Simulation summary

| Compound | Case | Method | Remark | Arrhenius activation energy Ea with the adsorbed state as initial state, T = 250 °C [eV] | log10 of the first-order rate constant for reaction of the adsorbed species, in s⁻¹, at 250 °C | log10(k_−1/s⁻¹) for the reverse step at 250 °C | log10 of the reaction probability at 250 °C |
|---|---|---|---|---|---|---|---|
| methylated amorphous SiO2 with 2.8 × 10¹⁴ Si-CH3/cm² and 1.4 × 10¹⁴ OH/cm² (SiOCH model) | reaction O-H* + Mo(NtBu)2(NMe2)2 → O-Mo(NtBu)2(NMe2)* + HNMe2 (Mo(NtBu)2(NMe2)2 = bis(tert-butylimido)bis(dimethylamido)molybdenum), at a gas pressure of 10 Pa, in a 1.45 nm² simulation cell | transition-state theory on HSE06-D3(BJ)//r2SCAN+rVV10 | r2SCAN+rVV10 missed its lab check on sticking probabilities; one patch of a glass that a learned potential made; the slab may have a lower form | 0.16 | 10.9 | 6.1 | -0.1 |